Calculations on ordered Sn0.25Ge0.75 (R3m) ((0001)-plane biaxial strain: +1.5%) with optB88-vdW yield a density of states N(E) averaged over approximately E_F ± 0.2 eV of 0.080 states/eV per atom. Calculations on AuCa2As (Fm-3m) with GGA-PBEsol yield a calculated E_g (direct) of 0.190 eV. Calculations on SnCd4Se5 (I4/mmm) ([110] axis strained uniaxially by -1%) with r²SCAN yield an average Poisson strain of 0.289 %. With EAM (force field), we obtain for NiMoAlTi (Cmm2) (remark: doubtful: the cell is unstable against strain in DFT) a Voigt–Reuss–Hill shear modulus of 38.47 GPa, a Young's modulus (Voigt–Reuss–Hill average) of 103.9 GPa, a Poisson's ratio from the Hill-averaged bulk and shear moduli of 0.350, a polycrystalline longitudinal sound velocity of 5.211 km/s, a S-wave velocity of the polycrystalline material of 2.500 km/s and a Debye temperature from elastic wave velocities of 335.8 K.